When MnPd5P (P4/mmm) (constrained to the MnNi5P lattice) is calculated with PET-OMat-S (machine-learned potential), the minimum optical phonon frequency ω_min at the Γ point (imaginary modes negative) is 140.5 cm^-1.

We ran DFT-HSE06 on LaIr3Pt2 (P6/mmm) and found that its electronic density of states near the Fermi level (within about 0.2 eV) is 0.547 states/eV per atom.

We ran DFT-HSE06 on MgScMoO4 (Imma) and found that its electronic density of states near the Fermi level (within about 0.4 eV) is 0.238 states/eV per atom.

When NiCuAg3 (Cm) (at 16 GPa) is calculated with r²SCAN+rVV10, the mean atomic volume is 13.2 Å³ per atom.